Simulation summary

Calculations on ordered InP0.5Sb0.25As0.25 [P-4m2] (superlattice with a 1 + 1 repeat) with PET-MAD-S 1.6+D3(BJ) (machine-learned potential) yield a volume per atom of 28 Å³ per atom.
Calculations on ordered TaNbCTe0.5S0.5 [Pmm2] (superlattice with a 1 + 1 repeat) with PBEsol yield an average DOS within approximately ±0.4 eV of the Fermi level of 0.430 states/eV per atom.
With WC, we obtain for TcNi [P4/mmm] (superlattice with a 1 + 1 repeat) a computed energy band gap of 0.0 eV.
Calculations on L10 NiPd (superlattice with a 1 + 1 repeat) with RPBE yield an average DOS within approximately ±0.4 eV of the Fermi level of 1.451 states/eV per atom, a spin polarisation of the electronic states near the Fermi level of -65.94 % and a highest spin magnetic moment among all atomic sites of 0.904 μB.